DFT results

We ran PBEsol on SnPbGe2 (P3m1) and found that its V/N is 30 Å³ per atom. When VNb2 (I4/mmm) (keeping the VMo2 lattice) is calculated with PBEsol, the softest optical mode frequency at q = 0 (negative if unstable) is 195.8 cm-1. When HfSn2S6 (R-3) (at 1 GPa) is calculated with optB88-vdW, the V/N is 23 Å³ per atom. When Rb2KCl3 (P-3m1) is calculated with PBEsol, the softest optical mode frequency at q = 0 (negative if unstable) is 55.34 cm-1, the mean high-frequency relative permittivity is 2.395, the directionally averaged long-wavelength refractive index is 1.548 and the optical anisotropy Δn (n_e − n_o) is 0.001.